First-principles data

HSE06 run on thortveitite-type calcium pyroarsenate in C2/m, no. 12, H_{O} (site 1 of 3), 1 in 21 (remark: doubtful: the cell's symmetry or starting geometry may have kept it from a lower structure) finished: calculated widest DOS gap near the Fermi level EF = 2.106 eV, calculated HOMO-LUMO gap = 1.287 eV
HSE06 run on In3Al2N3P2 in Cm, no. 8 finished: calculated widest DOS gap near the Fermi level EF = 0.471 eV, calculated HOMO-LUMO gap = 0.471 eV